Computed values

DFT (r2SCAN) run on wurtzite SeZn (P63mc, no. 186), (10-10) face, 3.5 Å film finished: mean distance to the nearest neighbour = 2.371 Å, distance between the film's outermost nuclei = 1.626 Å, shortest distance between two atoms = 2.371 Å
DFT (PBE) run on C5Si4Sn (R3m, no. 160), neutral C vacancy defect (site 2 of 5), 30-atom cell finished: mean outward shift of the defect site's first shell of neighbours = -0.014 Å, largest shift of a host atom = 0.174 Å
DFT (PBE) run on MgP4Si2Zn (P21, no. 4) finished: mean distance from P to its 2 nearest neighbours = 2.270 Å
r²SCAN+D4 run on CsI (Fm-3m, no. 225), (001) face, 15.6 Å film (remark: doubtful: it includes the strain energy of another functional's geometry) finished: surface energy = 0.10 J/m2
DFT (r2SCAN) run on Lu2VAsS8 (I-4m2) finished: formation energy = -1.14 eV/atom
DFT (r2SCAN) run on CuRu3 (Pm-3m, no. 221), (111) face, 6.5 Å film finished: density of states within about 0.2 eV of the Fermi level = 0.938 states/eV per atom, spin polarisation near the Fermi level = 21.93 %, largest spin moment on one atom = 0.729 μB
DFT (PBEsol) run on Ge3Si3N8 (P-6), Sb substituting for Ge, 1 in 6 finished: calculated widest gap near the Fermi level = 1.776 eV, calculated gap between filled and empty levels = 0.000 eV
DFT (PBEsol) run on As4Ga3In4Sb3 (P1, no. 1), neutral Ga vacancy defect (site 2 of 3), 28-atom cell, from the pure elements finished: formation energy = 2.38 eV
DFT (PBEsol) run on ilmenite-type CdO3Sn finished: volume = 13.0 Å³/atom
vdW-DF2 run on GaLaMg (P31m, no. 157), neutral Ga vacancy defect (next to 6 La and 3 Mg), 27-atom cell, from the pure elements (remark: doubtful: it includes the strain energy of another functional's geometry) finished: formation energy = 1.92 eV
DFT (PBE) run on Mn3Sn, film with its surfaces parallel to the (0001) planes, about 8 Å thick, with Ti for the outermost Mn finished: net magnetic moment = 0.45 μB/atom
PET-OMat-S (machine-learned potential) run on 3C-CSi, P-for-Si substitution, 1 in 16 finished: substitution energy = 0.69 eV